DFT (r2SCAN) run on yttrium copper telluride (YCu3Te3) (#58) finished: c-axis hole mass mh,c = 0.26 m_0, hole eff. mass (b direction) = 0.50 m_0, hole mass along the a-axis = 0.57 m_0
r²SCAN+rVV10 run on cesium silver plutonium telluride (CsAgPuTe3) (#63) finished: theoretical minimum direct energy gap = 0.24 eV, theoretical band gap with SOC = 0.10 eV
r²SCAN+U run on zinc manganese fluoride (ZnMn2F6) (#58) finished: 11 component of the elastic stiffness tensor in Voigt notation = 47.9 GPa, 12 component of the elastic stiffness tensor in Voigt notation = 44.9 GPa, 13 component of the elastic stiffness tensor in Voigt notation = 52.5 GPa, 22 component of the elastic stiffness tensor in Voigt notation = 133 GPa, 23 component of the elastic stiffness tensor in Voigt notation = 56.8 GPa, 33 component of the elastic stiffness tensor in Voigt notation = 109 GPa
DFT (r2SCAN) run on KGaPH (#156) finished: electron effective mass = 0.18 m_0
r²SCAN+U run on Na5Co3F14 (P21/c) finished: E above hull = 4 meV atom⁻¹, density ρ = 3.41 g/cm^3
DFT (r2SCAN) run on Ba-Ag-Sn compound Ba8AgSn2 (#12) finished: Vzz at the Ag nucleus = 3.12 ×10²¹ V/m², ηQ(Ag) = 0.87, Vzz at the Sn nucleus = -3.92 ×10²¹ V/m², ηQ(Sn) = 0.85
DFT (r2SCAN) run on Rb2IF5 (#2) finished: I quadrupolar coupling constant CQ (absolute value) = 3731 MHz, highest ν_NQR(I) = 1119 MHz
GW (G₀W₀@r²SCAN) run on ordered In1.75Ga0.25O3 (#15) finished: theoretical minimum direct energy gap = 2.99 eV, Z_VBM = 0.76, renormalisation factor Z at the conduction-band minimum = 0.84, theoretical band gap with SOC = 2.95 eV, theoretical lowest direct bandgap including spin-orbit interaction = 2.99 eV
DFT (r2SCAN) run on La-Mg-Fe compound La4MgFe (#71) finished: formation energy from the elements = 0.1 eV per atom
DFT (r2SCAN) run on Y3ONS2 (#12) finished: per-atom electron population of the occupied S(3p) states = 4.8, VBM-referenced center of mass of the occupied S 3p partial DOS = -2.08 eV
DFT (r2SCAN) run on Zr-Co-Ru-Sn compound ZrCoRuSn (#216) finished: minimum cobalt–tin bond distance d_min = 2.76 Å, minimum zirconium–cobalt bond distance d_min = 2.76 Å, minimum zirconium–ruthenium bond distance d_min = 2.76 Å
DFT (r2SCAN) run on MgAg2Sn (P4/mmm) finished: mean Mg Bader volume = 6.3 Å^3, mean Ag Bader volume = 24.0 Å^3, mean Sn Bader volume = 24.6 Å^3
DFT (r2SCAN) run on calcium niobium nitride (Ca2NbN3) (#36) finished: conduction-band density-of-states effective mass = 2.1 m_0, effective density of states in the conduction band at room temperature = 7.6e+19 cm^-3, spacing of the two lowest CBs = 0.04 eV, effective mass (holes) = 4.2 m_0, hole DOS effective mass = 6.0 m_0, valence-band effective DOS at room temperature = 3.7e+20 cm^-3
DFT (r2SCAN) run on Gd2(CN2)NBr (#65) finished: 44 component of the elastic stiffness tensor in Voigt notation = 20.4 GPa, 55 component of the elastic stiffness tensor in Voigt notation = 23.8 GPa, 66 component of the elastic stiffness tensor in Voigt notation = 48.5 GPa
DFT (r2SCAN) run on LaBTeO5 (#61) finished: energy separation between the two highest valence bands = 0.00 eV
DFT (r2SCAN) run on Ru2GeSi (P4/mmm) finished: average volume per atom = 13 A^3/atom